First-principles data

[PBEsol+DMFT] L10-ordered GaMn (remark: not the ground state): largest long-lived d-shell local moment in the paramagnetic state = 2.411 Bohr magnetons, largest equal-time local magnetic moment of any d shell = 2.874 Bohr magnetons
[PBEsol+DMFT] V2Sc (P6/mmm): largest long-lived d-shell local moment in the paramagnetic state = 0.346 Bohr magnetons, largest equal-time local magnetic moment of any d shell = 1.991 Bohr magnetons, quasiparticle mass enhancement factor m*/m_b = 1.347